Simulation summary

compound  space group  theory  μ_Ni [μB]  μ_Os [μB]
Ca2NiOsO6  P21/c  r2SCAN+U  1.65  -0.85